Crystal, Theory, Orbital moment of the most magnetic atom in r2SCAN [μB]
L10 platinum manganese, r2SCAN with spin-orbit coupling in second variation, 0.021